Simulation summary

With r²SCAN, we obtain for NaLiV2O6 [C2/c] a highest spin magnetic moment among all atomic sites of 0.000 Bohr magnetons. Calculations on bcc indium (at p = 1 GPa) with PBEsol yield an electronic density of states near the Fermi level (within about 0.4 eV) of 0.447 states/eV per atom and an enthalpy with the Pm-3m phase taken as zero of -84.40 meV atom⁻¹. Calculations on VGeSi [I4mm] with PET-OMat-S (machine-learned potential) yield a second-order elastic constant C44 of 153.3 GPa and an isotropic Poisson ratio (VRH) of 0.222. Calculations on PdTiSi2 [Pmn21] with MACE-MPA-0 (machine-learned potential) yield a heat of formation of -0.5 eV/atom. With r²SCAN, we obtain for TlFePO4 [C2/c] a highest spin magnetic moment among all atomic sites of 3.650 Bohr magnetons. With LAK, we obtain for CdZn2Sb2 [P-3m1] an electronic density of states near the Fermi level (within about 0.2 eV) of 0.217 states/eV per atom. Calculations on CdSnO2 [P4mm] with PBE+D3(BJ) (remark: doubtful) yield a hole effective mass (harmonic mean over directions) of 0.589 m₀. With r²SCAN, we obtain for SnSiGe2 [P3m1] (remark: without LO-TO splitting) a maximum zone-center phonon frequency (no LO-TO splitting) of 361 cm⁻¹. With r²SCAN+D3(BJ)-ATM, we obtain for Mo2SSe3 [P-3m1] (P-3m1 ordering, 20% unlike pairs) a V/N of 20 Å3/atom. Calculations on AlMoN2 [R-3m] with PET-OMAD-S (machine-learned potential) (remark: without LO-TO splitting) yield a maximum zone-center phonon frequency (no LO-TO splitting) of 776 cm⁻¹. Calculations on alpha-cristobalite SiO2 [P41212] with PET-OMAD-S (machine-learned potential) yield an energy per atom referenced to the P3121 structure of 0.02 meV atom⁻¹. With PBE+D3(BJ), we obtain for SnSeTe [P3m1] (under biaxial strain of -1% in the (0001) plane) a V/N of 27 Å3/atom. With HSE06@PBE, we obtain for K2TaNbO6 [P4/mmm] (+4.5% shear strain between [110] and [001]) a calculated smallest direct gap of 3.832 eV. With PBE, we obtain for Ta2AsP [Imm2] (+1% axial strain in the [010] direction) a longest Ta–X distance (X = first-shell neighbor) of 2.630 Å and a mean transverse strain ε_trans of -0.361 %. Calculations on InGa3O6 [Cm] (-3% axial strain in the [100] direction) with PET-OMat-S+D3(BJ) (machine-learned potential) yield a V/N of 12 Å3/atom. Calculations on GeSiN2 [P3m1] with WC (remark: doubtful: it includes the strain energy of another functional's geometry) yield a heat of formation of -0.6 eV/atom. Calculations on CuZn2O3 [P3m1] with r²SCAN yield a heat of formation of -1.3 eV/atom. Calculations on a free-standing 2D crystal of germanium selenide with PBEsol yield a mean 2D Young's modulus of 47.38 N/m. Calculations on BaSrHf2O6 [P4/mmm] with PBE yield a Debye temperature (elastic) of 478.8 K. With PBE, we obtain for BaSrCu2O4 [Amm2] an electronic density of states near the Fermi level (within about 0.2 eV) of 0.183 states/eV per atom. Calculations on Ti2TaNbO8 [Pnc2] (with the lattice vectors of Al2TaNbO8) with PBEsol (remark: doubtful) yield an electronic density of states near the Fermi level (within about 0.4 eV) of 0.519 states/eV per atom. With PBEsol, we obtain for Cu6InAuS4 [R-3] (under biaxial strain of -0.5% in the (10-10) plane) (remark: doubtful) an electronic density of states near the Fermi level (within about 0.4 eV) of 0.224 states/eV per atom. With HSE06@PBE, we obtain for Cd2ZnTe3 [I-4m2] (-3% strain along the [001] axis, no transverse cell relaxation) a calculated band gap of 1.7 eV. With r²SCAN, we obtain for Cd4ZnTe5 [Imm2] (under biaxial strain of -2% in the (001) plane) a strain-induced change in total energy of 4.154 meV atom⁻¹ and a mean in-plane stress σ_∥ (positive = tensile) of -0.944 GPa.